monoclinic RbBePuSe3 (P21/m, no. 11)
functional: r2SCAN+rVV10
density of states effective mass for electrons: 14 m₀
effective DOS Nc (T = 300 K): 1.3e+21 cm^-3
energy of the next same-spin conduction band above the lowest conduction band: 0.00 eV
energy offset to the CBM of the other spin channel: 1.14 eV
hole effective mass mh*: 3.9 m₀
hole density-of-states effective mass: 5.1 m₀

monoclinic LiCaGaN2 (P21/c, no. 14)
functional: DFT (r2SCAN)
density of states effective mass for electrons: 0.30 m₀
effective DOS Nc (T = 300 K): 4e+18 cm^-3
energy offset of the second conduction band from the first: 0.30 eV
hole effective mass mh*: 1.1 m₀
hole density-of-states effective mass: 1.6 m₀
300 K effective density of valence-band states NV: 5.3e+19 cm^-3

monoclinic KLiNpCl5 (C2/c, no. 15)
functional: r2SCAN+rVV10
density of states effective mass for electrons: 20 m₀
effective DOS Nc (T = 300 K): 2.3e+21 cm^-3
energy of the next same-spin conduction band above the lowest conduction band: 0.00 eV
energy offset to the CBM of the other spin channel: 0.77 eV
hole effective mass mh*: 10 m₀
hole density-of-states effective mass: 6.5 m₀

monoclinic V3O(PO4)3 (P21/m, no. 11)
functional: r2SCAN+U
density of states effective mass for electrons: 12 m₀
effective DOS Nc (T = 300 K): 1e+21 cm^-3
energy of the next same-spin conduction band above the lowest conduction band: 0.00 eV
energy offset to the CBM of the other spin channel: 0.81 eV
hole effective mass mh*: 27 m₀
hole density-of-states effective mass: 10 m₀

Cs2Cr2USe6 (C2/m)
functional: r2SCAN+rVV10
density of states effective mass for electrons: 2.8 m₀
effective DOS Nc (T = 300 K): 1.2e+20 cm^-3
energy of the next same-spin conduction band above the lowest conduction band: 0.17 eV
hole effective mass mh*: 6.0 m₀
hole density-of-states effective mass: 5.2 m₀
300 K effective density of valence-band states NV: 3e+20 cm^-3

LiCoAsO4 (Pnma)
functional: r2SCAN+U
density of states effective mass for electrons: 0.48 m₀
effective DOS Nc (T = 300 K): 8.4e+18 cm^-3
energy of the next same-spin conduction band above the lowest conduction band: 0.32 eV
hole effective mass mh*: 3.6 m₀
hole density-of-states effective mass: 4.2 m₀
300 K effective density of valence-band states NV: 2.1e+20 cm^-3

monoclinic YAuSnTe3 (P21/m, no. 11)
functional: r2SCAN+rVV10
density of states effective mass for electrons: 1.8 m₀
effective DOS Nc (T = 300 K): 6e+19 cm^-3
energy offset of the second conduction band from the first: 0.00 eV
hole effective mass mh*: 0.40 m₀
hole density-of-states effective mass: 1.3 m₀
300 K effective density of valence-band states NV: 3.9e+19 cm^-3

trigonal InAlVF6 (P312, no. 149)
functional: r2SCAN+U
density of states effective mass for electrons: 1.5 m₀
effective DOS Nc (T = 300 K): 4.6e+19 cm^-3
energy of the next same-spin conduction band above the lowest conduction band: 1.27 eV
energy offset to the CBM of the other spin channel: 0.04 eV
hole effective mass mh*: 31 m₀
hole density-of-states effective mass: 15 m₀

monoclinic C2H9N4O4P (Cc, no. 9)
functional: r2SCAN+rVV10
density of states effective mass for electrons: 13 m₀
effective DOS Nc (T = 300 K): 1.2e+21 cm^-3
energy offset of the second conduction band from the first: 0.00 eV
hole effective mass mh*: 8.5 m₀
hole density-of-states effective mass: 11 m₀
300 K effective density of valence-band states NV: 8.7e+20 cm^-3

monoclinic Rb2K3NpO6 (C2/m, no. 12)
functional: DFT (r2SCAN)
density of states effective mass for electrons: 40 m₀
effective DOS Nc (T = 300 K): 6.3e+21 cm^-3
energy offset of the second conduction band from the first: 0.90 eV
hole effective mass mh*: 8.5 m₀
hole density-of-states effective mass: 12 m₀
300 K effective density of valence-band states NV: 1.1e+21 cm^-3

orthorhombic YTaPt2Sn2 (Pmn21, no. 31)
functional: DFT (r2SCAN)
density of states effective mass for electrons: 1.4 m₀
effective DOS Nc (T = 300 K): 4e+19 cm^-3
energy offset of the second conduction band from the first: 0.00 eV
hole effective mass mh*: 0.87 m₀
hole density-of-states effective mass: 1.5 m₀
300 K effective density of valence-band states NV: 4.4e+19 cm^-3

CaFe3Si2O8(OH) (Pnma)
functional: r2SCAN+U
density of states effective mass for electrons: 10 m₀
effective DOS Nc (T = 300 K): 8.1e+20 cm^-3
energy of the next same-spin conduction band above the lowest conduction band: 0.00 eV
hole effective mass mh*: 17 m₀
hole density-of-states effective mass: 15 m₀
300 K effective density of valence-band states NV: 1.5e+21 cm^-3

Fe2AlO4 (P4122)
functional: r2SCAN+U
density of states effective mass for electrons: 4.6 m₀
effective DOS Nc (T = 300 K): 2.5e+20 cm^-3
energy of the next same-spin conduction band above the lowest conduction band: 0.05 eV
energy offset to the CBM of the other spin channel: 2.00 eV
hole effective mass mh*: 4.6 m₀
hole density-of-states effective mass: 3.8 m₀

monoclinic C8H16CuF6N4O4V (P2/c, no. 13)
functional: r2SCAN+rVV10
density of states effective mass for electrons: 29 m₀
effective DOS Nc (T = 300 K): 4e+21 cm^-3
energy of the next same-spin conduction band above the lowest conduction band: 0.00 eV
hole density-of-states effective mass: 19 m₀
300 K effective density of valence-band states NV: 2.1e+21 cm^-3
splitting between the top valence band and the next same-spin band: 0.75 eV

BaTaO2N (P4/mmm)
functional: DFT (r2SCAN)
density of states effective mass for electrons: 0.74 m₀
effective DOS Nc (T = 300 K): 1.6e+19 cm^-3
energy offset of the second conduction band from the first: 0.08 eV
hole effective mass mh*: 0.38 m₀
hole density-of-states effective mass: 0.54 m₀
300 K effective density of valence-band states NV: 1e+19 cm^-3

triclinic C15H14N2O (P-1, no. 2)
functional: r2SCAN+rVV10
density of states effective mass for electrons: 3.5 m₀
effective DOS Nc (T = 300 K): 1.6e+20 cm^-3
energy offset of the second conduction band from the first: 0.12 eV
hole effective mass mh*: 10 m₀
hole density-of-states effective mass: 9.0 m₀
300 K effective density of valence-band states NV: 6.8e+20 cm^-3